DFT results

otherwise pristine 2×1-reconstructed silicon (001) surface, band of the Si-Cl stretch of Cl bonded to Si (mixed with the motion of the slab's own bonds; one mode per cell) at the reacting site before the step Cl* + H* → HCl(g) (at the two atoms of one dimer (Si-Cl and Si-H)), 2.4 nm² per periodic cell; PBEsol (remark: not checked against measurements); per-cell infrared absorption intensity for light polarized normal to the surface 21 km/mol
α-cristobalite SiO2(101) surface with 4.9 single silanol groups per nm², band of the Si-O stretch of OH bonded to Hf and Si (mixed with the motion of the slab's own bonds; one mode per cell) at the reacting site after the step O-H* + HfBr4 → O-HfBr3* + HBr, 1.6 nm² per periodic cell; PBEsol (remark: not checked against measurements; the product may have lower forms; less sure, as it couples to atoms that were held); per-cell infrared absorption intensity for light polarized normal to the surface 36 km/mol
NH2/NH-terminated β-Si3N4(0001) (6.0 NH2 nm⁻², 6.0 NH nm⁻²), band of the rock of SiH3 bonded to N (the lower in wavenumber of 2 such; one mode per cell) at the reacting site after the step N-H* + SiH3(NiPr2) → N-SiH3* + HNiPr2, 1.5 nm² per periodic cell; rev-vdW-DF2 (remark: not checked against measurements; the product may have lower forms); per-cell infrared absorption intensity for light polarized normal to the surface 0.5 km/mol
hydrogen-covered germanium (111), band of the Ge-H stretch of GeH bonded to three Ge (one mode per cell) at the reacting site before the step GeH3(g) + H* → GeH4(g) (at a surface Ge atom), 1.2 nm² per periodic cell; rev-vdW-DF2 (remark: not checked against measurements); per-cell infrared absorption intensity for light polarized normal to the surface 24 km/mol
hydroxylated monoclinic HfO2(-111) with terminal OH, bridging OH and H2O densities of 2.3, 2.3 and 2.3 nm⁻² respectively, band of the bend of OH bonded to two Hf (the higher in wavenumber of 2 such; 3 modes per cell), 1.3 nm² per periodic cell; rev-vdW-DF2 (remark: not checked against measurements); per-cell infrared absorption intensity for light polarized normal to the surface 9.4 km/mol
hydroxylated α-Al2O3(0001), with 15.3 bridging OH per nm², band of the O-H stretch of hydrogen-bonded OH bonded to two Al (one mode per cell) at the reacting site after the step O-H* + SiMe2(NMe2)2 → O-SiMe2(NMe2)* + HNMe2, 1.4 nm² cell; PBEsol (remark: not checked against measurements; the product may have lower forms; rough, from few k-points); IR intensity per cell summed over both in-plane directions 390 km/mol
AlN(10-10), with one NH2 on each top Al and one H on each top N, band of the antisymmetric N-H stretch of weakly hydrogen-bonded NH2 bonded to Al (3 modes per cell) at the reacting site after the step N-H* + HfCl4 → N-HfCl3* + HCl, 0.9 nm² cell; rev-vdW-DF2 (remark: not checked against measurements; the product may have lower forms); per-cell infrared absorption intensity for light polarized normal to the surface 1.0 km/mol
clean Si0.75Ge0.25(001)-2×1, band of the rock of SiH2 bonded to two Si (mixed with the wag of H bonded to two Si; motion of the slab's own bonds; the higher in wavenumber of 2 such; one mode per cell) at the reacting site after the step Si2H6(g) → Si2H5* + H* (at the two atoms of one dimer (bare Si and bare Si)), 2.4 nm² per periodic cell; PBEsol (remark: not checked against measurements; the product may have lower forms; rough, from few k-points); IR intensity per cell summed over both in-plane directions 40 km/mol